Computed values

| Formula | System | Functional | Remark | Result |
|---|---|---|---|---|
| ClF3 on fluorinated wurtzite ZnO(10-10) with 11.9 F/nm² | molecular adsorption, coverage 0.75 nm⁻² | RPBE-D3//r2SCAN+rVV10 | not checked against measurements; the surface is metastable, as it has a lower form; at best metastable, as a reacted form is lower in r2SCAN+rVV10 | adsorption energy (negative if bound) -0.31 eV |
| C2H4/Rh(111) adsorption system | - | RPBE//rev-vdW-DF2 | the same calculation in rev-vdW-DF2 missed its lab check | adsorption energy (negative if bound) -0.51 eV; formation energy (against CH4(g) and H2(g)) 1.91 eV |
| MeCHO adsorbed on α-cristobalite SiO2(101) with 2.4 OSiMe3 and 2.4 OH per nm² | coverage 0.61 per nm², intact | r2SCAN+rVV10 | not checked against measurements; distant slab atoms move, so it may depend on the cell's size; one of several forms of this termination; at best metastable, as a reacted form is lower in r2SCAN+rVV10 | adsorption energy (negative if bound) -0.69 eV |
| SiBr3Cl adsorbed on Si-terminated C49-TiSi2(021) (axes a < c < b) | - | RPBE//rev-vdW-DF2 | the same calculation in rev-vdW-DF2 missed its lab check | adsorption energy (negative if bound) 0.23 eV; formation energy (against HCl(g), SiH4(g), HBr(g) and H2(g)) -2.43 eV |